rhombohedral PbCdSSe in R3m by PBE (remark: without LO-TO splitting) -> ω$_{max}$(Γ) 194 cm⁻¹
cubic lithium antimonide (Li$_{3}$Sb) in Fm-3m by PBEsol -> theoretical energy gap 0.72 eV [measured: band gap = 1.25 eV (β)]
trigonal GeBiSb$_{3}$Te$_{7}$ in P3m1 by HSE06@PBE (remark: doubtful: the step to a band edge, which was taken from another method's bands, may not hold here) -> theoretical energy gap 0.36 eV
triclinic Na$_{4}$CuPdF$_{8}$ in P-1, +1.2% biaxial strain in the (001) plane by PBEsol -> cell volume per atom 12.9 A^3/atom
berlinite aluminum orthophosphate in P3$_{1}$21, +3.6% shear strain between [1-100] and [11-20] by PBE -> mean nearest-neighbor separation 1.574 Å, shortest P nearest-neighbour distance 1.538 Å, distance from P to its farthest first-shell neighbor 1.541 Å
CdHgS2 in P3m1 by PBEsol -> theoretical minimum direct band gap 0.164 eV
hexagonal Ni$_{3}$Sb in P6$_{3}$/mmc by PBEsol+SOC -> N(E) within ~0.2 eV of E$_{F}$ 0.773 states/eV per atom
hexagonal In$_{3}$P$_{2}$As in P6$_{3}$mc by r2SCAN+rVV10 -> hole conductivity effective mass (directional harmonic mean) 0.167 m₀